We ran r2SCAN on Y2ZrNiCu2Al3 [Amm2] and found that its closest Ni–Al contact distance is 2.51 Å, its closest Cu–Al contact distance is 2.61 Å, its closest Zr–Ni contact distance is 2.69 Å and its closest Y–Ni contact distance is 2.87 Å. When MoPd4Cu [Pmmm] is calculated with r2SCAN, the shortest Pd–Pd distance is 2.67 Å, the closest Pd–Cu contact distance is 2.69 Å and the closest Mo–Pd contact distance is 2.70 Å. When Pd2PtIn [Pmmn] is calculated with r2SCAN, the closest Pd–Pt contact distance is 2.77 Å and the closest Pd–In contact distance is 2.79 Å. When Sn2Tl2RbI7 [Imm2] is calculated with r²SCAN+rVV10, the closest Sn–I contact distance is 2.89 Å, the closest Tl–I contact distance is 3.35 Å and the closest Rb–I contact distance is 3.79 Å. We ran r2SCAN on Zn4OF6 [P42/nmc] and found that its closest Zn–F contact distance is 1.93 Å and its closest Zn–O contact distance is 1.95 Å. We ran r2SCAN on Ti2V4Si3C3 [C2/c] and found that its closest V–C contact distance is 2.02 Å, its closest Ti–C contact distance is 2.12 Å and its closest V–Si contact distance is 2.56 Å. We ran r2SCAN on DyLuCu2O2Se2 [P4mm] and found that its closest Lu–O contact distance is 2.19 Å, its closest Dy–O contact distance is 2.23 Å and its closest Cu–Se contact distance is 2.50 Å. We ran r²SCAN+rVV10 on PaPbLi2Br8 [P-1] and found that its closest Li–Br contact distance is 2.49 Å, its closest Pa–Br contact distance is 2.77 Å and its closest Pb–Br contact distance is 2.97 Å. We ran r2SCAN on Cd16Au7Na6 [Fm-3m] and found that its closest Au–Cd contact distance is 2.79 Å and its closest Na–Cd contact distance is 3.22 Å. We ran r2SCAN on Y6As3PSe2 [C2/m] and found that its closest Y–As contact distance is 2.82 Å, its closest Y–P contact distance is 2.83 Å and its closest Y–Se contact distance is 2.93 Å. When MgY4La [P4/mmm] is calculated with r2SCAN, the closest Y–Mg contact distance is 3.32 Å, the shortest Y–Y distance is 3.57 Å and the closest La–Y contact distance is 3.64 Å. We ran r²SCAN+U+rVV10 on TiCu2F8 [C2/m] and found that its closest Cu–F contact distance is 1.85 Å and its closest Ti–F contact distance is 1.88 Å.